Calculated properties

Crystal; Space group; Case; Method; ¹⁴N nuclear quadrupole coupling constant [MHz]; net spin within the atom's Voronoi cell [electrons]
wurtzite AlN; P63mc; B on Al's site next to interstitial N, charge +2, spin 1/2, about Cs symmetry, nucleus: N with 1 N at 1.41 Å and 3 Al at 1.94 to 2.21 Å, 1.41 Å from the atom with the most spin; r²SCAN on HSE06 geometries; 5.59; 0.120
β-silicon nitride; #176; Mg–P complex (Mg_{Si}–P_{Si}), charge +1, spin 1, about C1 symmetry, nucleus: N with 2 Si at 1.72 to 1.74 Å and 1 Mg at 1.98 Å, 3.17 Å from the atom with the most spin; r²SCAN on HSE06 geometries; 3.06; 0.509